Computed values

When ZrNiP2 (P4/nmm) (r2SCAN structure) is calculated with LAK, the mean Fermi velocity is 6.18 ×10⁵ m/s.

We ran GGA-PBEsol on pyrite-type silicon diphosphide (Pa-3, No. 205) (relaxed using the r2SCAN functional) and found that its mean Fermi velocity is 7.34 ×10⁵ m/s.